With HSE06, we obtain for PtSnS in P2_13, cubic a formation energy from the elements of -0.7 eV per atom.
Calculations on a (301)-oriented surface of Ti2ReB2 in P4/mbm, tetragonal with r2SCAN yield a surface energy σ of 3.6 J m-2.